Computed values

crystal	space group	functional	highest polar longitudinal frequency [cm-1]
monoclinic Li2ZrO3	C2/c, No. 15	r²SCAN	809
Y4CoCr3O12	P-1, No. 2	r2SCAN+U and HSE06	720
VS2	Fmm2, No. 42	r2SCAN+U+rVV10 and PBEsol+U	451
MnTiV2O6	P1, No. 1	r2SCAN+U and HSE06	747
MgZn4Te5	P3m1	r2SCAN and r2SCAN+rVV10	304
CdCN3H6I3	Cc, No. 9	r2SCAN and r2SCAN+rVV10	3642
C2H4N8O2Zn	C2/c, No. 15	r2SCAN and r2SCAN+rVV10	3498
rhombohedral ZnIn2S4	R3m	r2SCAN and r2SCAN+rVV10	384
monoclinic CeTaO4	-	r2SCAN+U and HSE06	844
La2AgInS5	Cmc21, No. 36	r²SCAN	342
La2YIn3Te6	C2/m, No. 12	r2SCAN and r2SCAN+rVV10	171
Ba3MgGeN4	Pnna, No. 52	r²SCAN	633